Calculated properties

Q: What does RPBE//rev-vdW-DF2 give for atomic C adlayer on W(110) (1.14 nm² cell)?
A: The average formation energy per adsorbate at a coverage of 0.9 nm⁻², relative to gas-phase CH$_{4}$ and H$_{2}$ is 1.11 eV and the average formation energy per adsorbate at a coverage of 3.5 nm⁻², relative to gas-phase CH$_{4}$ and H$_{2}$ is 1.07 eV.

Q: What does RPBE//rev-vdW-DF2 give for an adlayer of Cp on Ni/Si-terminated NiSi(111) (1.54 nm² cell) (remark: not checked against measurements; the surface itself rearranges)?
A: The average formation energy per adsorbate at a coverage of 3.9 nm⁻², relative to gas-phase CH$_{4}$ and H$_{2}$ is 6.76 eV.

Q: What does RPBE//rev-vdW-DF2 give for an adlayer of Cp on Si-terminated TiSi(210) (axes b < c < a) (1.95 nm² cell) (remark: not checked against measurements; the surface itself rearranges)?
A: The average formation energy per adsorbate at a coverage of 3.1 nm⁻², relative to gas-phase CH$_{4}$ and H$_{2}$ is 6.64 eV, the average formation energy per adsorbate at a coverage of 3.6 nm⁻², relative to gas-phase CH$_{4}$ and H$_{2}$ is 6.79 eV and the average formation energy per adsorbate at a coverage of 4.1 nm⁻², relative to gas-phase CH$_{4}$ and H$_{2}$ is 7.01 eV.

Q: What does optB88-vdW//rev-vdW-DF2 give for NH-covered Mo(321) (1.11 nm² cell) (remark: the surface itself rearranges; a forced packing, past saturation)?
A: The average formation energy per adsorbate at a coverage of 21.6 nm⁻², relative to gas-phase NH$_{3}$ and H$_{2}$ is -0.01 eV.

Task: estimate the rev-vdW-DF2 result for Al(ads) on RuAl(110), mixed Al–Ru termination (1.01 nm² cell) (remark: not checked against measurements; at best metastable in rev-vdW-DF2).
Answer: mean formation energy per adsorbate at 13.8 per nm², against Al(s) -0.69 eV

Task: estimate the RPBE//rev-vdW-DF2 result for an adlayer of Cp on Si-terminated HfSi(210) (axes b < c < a) (2.14 nm² cell) (remark: not checked against measurements; a forced packing, past saturation).
Answer: average formation energy per adsorbate at a coverage of 4.7 nm⁻², relative to gas-phase CH$_{4}$ and H$_{2}$ 7.36 eV

Q: What does rev-vdW-DF2 give for an adlayer of (CH3)3CN on Si-terminated tetragonal MoSi2(112) (1.24 nm² cell) (remark: not checked against measurements; the surface itself rearranges; a forced packing, past saturation)?
A: The adsorbate formation energy, averaged over all adsorbates at 4.8/nm², with respect to CH$_{4}$(g), NH$_{3}$(g) and H$_{2}$(g) is 3.16 eV.

Q: What does rev-vdW-DF2 give for (CH$_{3}$)$_{3}$CN/NbSi$_{2}$(10$\bar{1}$2) adlayer system with Si termination (1.53 nm² cell) (remark: not checked against measurements; the surface itself rearranges; may be far too high, as forms that rebuild the surface were set aside)?
A: The adsorbate formation energy, averaged over all adsorbates at 4.6/nm², with respect to CH$_{4}$(g), NH$_{3}$(g) and H$_{2}$(g) is 2.80 eV.

Task: estimate the RPBE//rev-vdW-DF2 result for an adlayer of atomic O on Al-terminated γ-TiAl(110) (1.37 nm² cell) (remark: not checked against measurements).
Answer: E$_{form}$ per adsorbate (mean, 0.7 nm⁻², O$_{2}$(g) reference) -3.85 eV

Q: What does rev-vdW-DF2 give for C/C54-TiSi$_{2}$(111) adlayer system with atomic C on the Si termination (1.36 nm² cell) (remark: not checked against measurements; the surface itself rearranges)?
A: The average formation energy per adsorbate at a coverage of 5.1 nm⁻², relative to gas-phase CH$_{4}$ and H$_{2}$ is 1.63 eV, the average formation energy per adsorbate at a coverage of 6.6 nm⁻², relative to gas-phase CH$_{4}$ and H$_{2}$ is 1.74 eV, the average formation energy per adsorbate at a coverage of 10.3 nm⁻², relative to gas-phase CH$_{4}$ and H$_{2}$ is 1.95 eV and the average formation energy per adsorbate at a coverage of 11.7 nm⁻², relative to gas-phase CH$_{4}$ and H$_{2}$ is 2.08 eV.

Q: What does RPBE//rev-vdW-DF2 give for an adlayer of tmm on Ru(0001) (1.02 nm² cell, tmm: trimethylenemethane)?
A: The average formation energy per adsorbate at a coverage of 1.0 nm⁻², relative to gas-phase CH$_{4}$ and H$_{2}$ is 3.77 eV, the average formation energy per adsorbate at a coverage of 2.0 nm⁻², relative to gas-phase CH$_{4}$ and H$_{2}$ is 3.94 eV, the average formation energy per adsorbate at a coverage of 2.9 nm⁻², relative to gas-phase CH$_{4}$ and H$_{2}$ is 4.16 eV and the average formation energy per adsorbate at a coverage of 3.9 nm⁻², relative to gas-phase CH$_{4}$ and H$_{2}$ is 4.61 eV.

Q: What does rev-vdW-DF2 give for O-covered Al$_{3}$Ta(110) surface with Al termination (atomic O adlayer) (1.4 nm² cell) (remark: not checked against measurements; the surface itself rearranges; lies above a mixture of thinner and denser layers in rev-vdW-DF2; may be far too high, as forms that rebuild the surface were set aside)?
A: The E$_{form}$ per adsorbate (mean, 17.2 nm⁻², O$_{2}$(g) reference) is -4.15 eV.

Q: What does RPBE//rev-vdW-DF2 give for an adlayer of CoCp on Co/Si-terminated CoSi(100) (1.17 nm² cell) (remark: not checked against measurements; a forced packing, past saturation)?
A: The E$_{f}$ per adsorbate at 5.1 nm⁻² (average, referenced to Co(s), CH$_{4}$(g) and H$_{2}$(g)) is 7.82 eV.

Task: estimate the optB88-vdW//rev-vdW-DF2 result for an adlayer of atomic P on Ru/Si-terminated CsCl-type RuSi(110) (0.97 nm² cell) (remark: not checked against measurements).
Answer: average formation energy per adsorbate at a coverage of 1.0 nm⁻², relative to gas-phase PH$_{3}$ and H$_{2}$ -0.76 eV, average formation energy per adsorbate at a coverage of 4.1 nm⁻², relative to gas-phase PH$_{3}$ and H$_{2}$ -0.76 eV, average formation energy per adsorbate at a coverage of 6.2 nm⁻², relative to gas-phase PH$_{3}$ and H$_{2}$ -0.73 eV, average formation energy per adsorbate at a coverage of 8.2 nm⁻², relative to gas-phase PH$_{3}$ and H$_{2}$ -0.67 eV, average formation energy per adsorbate at a coverage of 10.3 nm⁻², relative to gas-phase PH$_{3}$ and H$_{2}$ -0.62 eV and average formation energy per adsorbate at a coverage of 14.4 nm⁻², relative to gas-phase PH$_{3}$ and H$_{2}$ -0.44 eV

Q: What does RPBE//rev-vdW-DF2 give for Pt adatoms on Pt(111) (1.29 nm² cell) (remark: not checked against measurements; lies above a mixture of thinner and denser layers in rev-vdW-DF2)?
A: The mean formation energy per adsorbate at 2.3 per nm², against Pt(s) is 0.71 eV, the mean formation energy per adsorbate at 4.7 per nm², against Pt(s) is 0.56 eV, the mean formation energy per adsorbate at 7.0 per nm², against Pt(s) is 0.41 eV, the mean formation energy per adsorbate at 9.3 per nm², against Pt(s) is 0.29 eV and the mean formation energy per adsorbate at 11.7 per nm², against Pt(s) is 0.19 eV.

Q: What does RPBE//rev-vdW-DF2 give for an adlayer of atomic I on Si-terminated MnP-type RhSi(011) (axes b < a < c) (1.58 nm² cell) (remark: not checked against measurements)?
A: The E$_{form}$ per adsorbate (mean, 0.6 nm⁻², I2(g) reference) is -0.91 eV, the E$_{form}$ per adsorbate (mean, 2.5 nm⁻², I2(g) reference) is -1.03 eV, the E$_{form}$ per adsorbate (mean, 3.8 nm⁻², I2(g) reference) is -1.04 eV, the E$_{form}$ per adsorbate (mean, 5.1 nm⁻², I2(g) reference) is -0.97 eV, the E$_{form}$ per adsorbate (mean, 6.3 nm⁻², I2(g) reference) is -0.84 eV and the E$_{form}$ per adsorbate (mean, 7.6 nm⁻², I2(g) reference) is -0.73 eV.

Task: estimate the RPBE//rev-vdW-DF2 result for an adlayer of IrCp on Ir(111) (1.61 nm² cell) (remark: not checked against measurements).
Answer: E$_{f}$ per adsorbate at 0.6 nm⁻² (average, referenced to Ir(s), CH$_{4}$(g) and H$_{2}$(g)) 6.00 eV, E$_{f}$ per adsorbate at 1.2 nm⁻² (average, referenced to Ir(s), CH$_{4}$(g) and H$_{2}$(g)) 6.11 eV, E$_{f}$ per adsorbate at 1.9 nm⁻² (average, referenced to Ir(s), CH$_{4}$(g) and H$_{2}$(g)) 6.18 eV, E$_{f}$ per adsorbate at 2.5 nm⁻² (average, referenced to Ir(s), CH$_{4}$(g) and H$_{2}$(g)) 6.34 eV, E$_{f}$ per adsorbate at 3.1 nm⁻² (average, referenced to Ir(s), CH$_{4}$(g) and H$_{2}$(g)) 6.64 eV and E$_{f}$ per adsorbate at 3.7 nm⁻² (average, referenced to Ir(s), CH$_{4}$(g) and H$_{2}$(g)) 6.93 eV

Q: What does optB88-vdW//rev-vdW-DF2 give for SiCl adsorbed on Ni-terminated δ-Ni$_{2}$Si(100) (axes b < a < c) (1.05 nm² cell) (remark: not checked against measurements; at best metastable in rev-vdW-DF2)?
A: The adsorbate formation energy, averaged over all adsorbates at 11.5/nm², with respect to SiH$_{4}$(g), HCl(g) and H$_{2}$(g) is -1.19 eV.

Task: estimate the optB88-vdW//rev-vdW-DF2 result for an adlayer of atomic Ti on N/Ti-terminated TiN(100) (1.07 nm² cell) (remark: not checked against measurements).
Answer: mean formation energy per adsorbate at 0.9 per nm², against Ti(s) 2.06 eV, mean formation energy per adsorbate at 11.2 per nm², against Ti(s) 0.11 eV and mean formation energy per adsorbate at 14.0 per nm², against Ti(s) 0.18 eV

Q: What does optB88-vdW//rev-vdW-DF2 give for an adlayer of CH on Si-terminated IrSi(011) (axes b < a < c) (1.57 nm² cell) (remark: not checked against measurements; the surface itself rearranges)?
A: The average formation energy per adsorbate at a coverage of 7.6 nm⁻², relative to gas-phase CH$_{4}$ and H$_{2}$ is 1.70 eV, the average formation energy per adsorbate at a coverage of 10.2 nm⁻², relative to gas-phase CH$_{4}$ and H$_{2}$ is 1.81 eV, the average formation energy per adsorbate at a coverage of 10.8 nm⁻², relative to gas-phase CH$_{4}$ and H$_{2}$ is 1.89 eV, the average formation energy per adsorbate at a coverage of 11.4 nm⁻², relative to gas-phase CH$_{4}$ and H$_{2}$ is 1.95 eV, the average formation energy per adsorbate at a coverage of 12.1 nm⁻², relative to gas-phase CH$_{4}$ and H$_{2}$ is 1.99 eV and the average formation energy per adsorbate at a coverage of 12.7 nm⁻², relative to gas-phase CH$_{4}$ and H$_{2}$ is 2.08 eV.

Task: estimate the rev-vdW-DF2 result for atomic P adlayer on Cu(111) (0.9 nm² cell).
Answer: average formation energy per adsorbate at a coverage of 15.5 nm⁻², relative to gas-phase PH$_{3}$ and H$_{2}$ -0.50 eV

Task: estimate the rev-vdW-DF2 result for atomic Cl adlayer on Al/Rh-terminated RhAl(110) (1.01 nm² cell) (remark: not checked against measurements).
Answer: E$_{form}$ per adsorbate (mean, 8.9 nm⁻², Cl$_{2}$(g) reference) -1.81 eV and E$_{form}$ per adsorbate (mean, 11.9 nm⁻², Cl$_{2}$(g) reference) -1.37 eV

Task: estimate the rev-vdW-DF2 result for PtSi(011) (axes b < a < c), Si-terminated, with an atomic O adlayer (1.58 nm² cell) (remark: not checked against measurements; the surface itself rearranges; lies above a mixture of thinner and denser layers in rev-vdW-DF2).
Answer: E$_{form}$ per adsorbate (mean, 2.5 nm⁻², O$_{2}$(g) reference) -2.73 eV

Q: What does r2SCAN+rVV10//rev-vdW-DF2 give for an adlayer of CH on Al/Sc-terminated Al3Sc(111) (1.16 nm² cell) (remark: not checked against measurements; the surface itself rearranges; may be far too high, as forms that rebuild the surface were set aside)?
A: The average formation energy per adsorbate at a coverage of 9.5 nm⁻², relative to gas-phase CH$_{4}$ and H$_{2}$ is 1.28 eV.